Simulation summary

Formula & System & Theory & Remark & Result \\
\hline
EI fragmentation InCl(NH$_3$) + e⁻ → [NH$_3$]⁺ + InCl + 2e⁻ (gas phase) & - & PBE0-D3(BJ)//ωB97X-D3(BJ) & not checked against measurements & thermochemical threshold energy at 0 K 10.47 eV \\
unsupported (001) nanosheet comprising 6 cationic layers of orthorhombic Pca21-Hf$_{0.5}$Zr$_{0.5}$O$_2$ & alternating hafnium and zirconium planes, polar c axis, 1 HF taken up for every 26 Å² of each face, faces designated by the polarization as cut & PBEsol on r2SCAN+rVV10 geometries & not checked against measurements; the film left that phase as it relaxed, and what it became depends on the search; sensitive to the arrangement of H & vacuum level at the polarization's positive face minus that at its negative face 0.00 eV \\
Ta on Mo's site beside an adatom of H in free-standing monolayer 2H-MoS2 & - & HSE06 & the same atoms are lower as another defect; such values missed their lab check & transition level above valence band (+1/0) -0.21 eV; transition level below conduction band (+1/0) 2.43 eV; transition level relative to the vacuum level (+1/0) -6.59 eV; transition level above valence band (0/-1) 2.24 eV; transition level below conduction band (0/-1) -0.02 eV; transition level relative to the vacuum level (0/-1) -4.13 eV \\
clean Si-Co-Si trilayer-terminated CoSi$_2$(111) & surface Si atom (bonded to 4 Co and 3 Si, and to Mo of the adsorbate; 1.5 Å below the adsorbate-free surface's top heavy atom) beside intact adsorbed MoO2Cl2, surface coverage 0.91 nm⁻² & PBEsol ΔSCF on r2SCAN+rVV10 geometries & its lab check passed, but had no case like this; partly dissociated, with a bond stretched by over 18% & core-level Si 2p3/2 binding energy (from the Fermi level, calibrated to one measured line) 99.63 eV; core-level Si 2p3/2 binding-energy shift (relative to the substrate's own line) 0.06 eV \\
bare Ag(100) following chlorine adsorption, 0.8 × 10¹⁴ cm⁻² Cl added & simulation cell with a 1.33 nm² cross-section parallel to the surface & rev-vdW-DF2//r2SCAN+rVV10 & r2SCAN+rVV10 missed its lab check on level shifts & work function 4.77 eV; change in work function from the unmodified surface 0.24 eV \\
interstitial H at the Σ11 (113)[1-10] symmetric tilt grain boundary in L12 Al3Sc & 1 solute atom per 1.11 nm² & RPBE & not checked against measurements & Rice-Wang change in the work of separation per solute atom (negative if embrittling) (solute at its most stable site on either fracture surface) -0.41 eV \\
single Pb atom on freestanding pristine monolayer 1H-TaS$_2$ & adsorption site, 48-atom periodic sheet & rev-vdW-DF2 & - & work function (on the atom's side) 5.07 eV \\
monoclinic (P21/c) ZrO2 & clamped to the polar phase's (001) plane at -3% biaxial strain, in its own lowest orientation & r2SCAN+rVV10 & - & monoclinic angle 97.5 degrees; volume per cation site 33.63 Å³; mean in-plane stress (positive if tensile) -14.3 GPa \\
one added water molecule (whole or as two hydroxyls) in amorphous In-Ga-Zn oxide (In:Ga:Zn = 10:1:1) & - & r²SCAN & a learned potential made the glass; not checked against measurements, and a related check on crystals missed & standard deviation over sites beside voids of the energy as two hydroxyls less that as the whole molecule 0.36 eV \\
a-InZnO (In:Zn = 5:1) & O atom (bonded to 3 In and 1 Zn; 2.80 Å from the defect) at an O vacancy (charge +2; the missing O was bonded to 4 In; nearest metals In at 2.1 Å, In at 2.2 Å, In at 2.4 Å, In at 2.8 Å and In at 3.6 Å) & LAK on r2SCAN geometries & such values missed their lab check; a learned potential made the glass & quadrupole coupling C_Q of ¹⁷O 4.55 MHz \\
polar orthorhombic (Pca21) Hf0.5Zr0.5O2 with Mg on 3.12% of the cation sites and compensating vacancies on 1.56% of the O sites & clamped to the polar phase's (111) plane at -2% biaxial strain, in its own lowest orientation, one quasi-random Zr16Hf15MgO63 cell & r²SCAN & not checked against measurements & energy relative to the polar Pca21 film 0.0 meV per formula unit \\
the gas-phase reaction La(tBu)3 → La(tBu)2 + tBu & - & a collision-limit estimate on CCSD(T)//PBE0-D3(BJ) & not checked against measurements; the program warned about an electronic state & log10 of an upper bound on the high-pressure rate constant in s⁻¹ (200 °C) -5.5; log10 of an upper bound on the high-pressure rate constant in s⁻¹ (300 °C) -1.0; log10 of an upper bound on the high-pressure rate constant in s⁻¹ (400 °C) 2.1 \\